Calculated properties

When (Lu7Ca4Y1)(Al4Hf4)(Al12)O48:Ce garnet is calculated with VASP (LDA), the optical emission energy is 2.675 eV and the phonon broadening at room temperature is 222 meV.

When the (001) surface of SmRu2Al2B (P4/mmm) is calculated with r²SCAN, the surface energy σ is 1.55 J/m^2.